Computed values

scalar-relativistic Hartree-Fock predicts that the potassium–nickel neutral-atom pair in isolation (ΔE = E$_{pair}$ − ΣE_atom, lowest electronic state identified) (remark: not checked against measurements) has a pair interaction energy at an interatomic distance of 1.1 Å of 46.36 eV, a pair interaction energy at an interatomic distance of 1.2 Å of 31.32 eV, a pair interaction energy at an interatomic distance of 1.3 Å of 21.66 eV, a pair interaction energy at an interatomic distance of 1.4 Å of 15.56 eV, a pair interaction energy at an interatomic distance of 1.5 Å of 11.70 eV and a pair interaction energy at an interatomic distance of 1.6 Å of 8.908 eV.

HSE06-D3(BJ)//r²SCAN+rVV10 gives the etch step (*O)3SiF + HCl(g) + NH3(g) → (*O)2SiClF + *OH + NH3(g) (HCl breaking the Si-O back bond, with NH3 as the proton's relay) on amorphous SiO2 with 4.1 OH per nm² (at the Si that starts bonded to F at 1.58, O at 1.60, O at 1.61 and O at 1.63 Å, whose 1.63 Å bond breaks, 1.45 nm² cell) (remark: one patch of a glass that a learned potential made; one site of one small amorphous model; the reference surface relaxed to a lower form; the saddle covers only a later part of the step; the surface is metastable, as it has a lower form) a calculated thin-slab energy gap at the reaction saddle point, taking surface states into account of 7.15 eV.

RPBE on rescaled r²SCAN geometries predicts that an extra O atom in amorphous Ti35Si22N43 (in one cell, at the highest saddle of the easiest endless path, with nearby atoms Si 1.70, Ti 1.98, Ti 2.09 Å away, without zero-point energy) (remark: not checked against measurements; a site's energy may be too low, if the glass itself settled; a most stable site has a host atom moved to another place, and a lower one may have been missed; for H in metallic glasses such barriers are mostly above the measured ones; a learned potential made the glass) has a diffusion barrier of 1.88 eV.

r²SCAN+rVV10 predicts that the reaction Si-O + HF → Si-F + H-O of one molecule with one Si-O bond in F-doped silicon oxide (SiOF) with 7 at.% F (amorphous Si$_{36}$F$_8$O$_{68}$ model) (at one Si–O bond (1.62 Å) chosen for its low-lying transition state, where the attacked Si has 1 F and 3 O neighbors and the leaving O has 2 Si neighbors and a bond angle of 122°) (remark: the glass is a bond-switching model; the attacked bond doesn't fully break) has a ZPE correction to the TS energy (relative to the gas-phase molecule and the empty glass) of 0.00 eV and a zero-point energy correction to the reaction energy (relative to the free gas and the empty glass) of 0.09 eV.